Computed values

## YCo3 (Cmcm, no. 63)
r2SCAN meta-GGA results
remark: not an altermagnet
spin polarisation of a current along its best direction: 0.00 %
largest altermagnetic splitting: 0.00 eV
mean altermagnetic splitting: 0.000 eV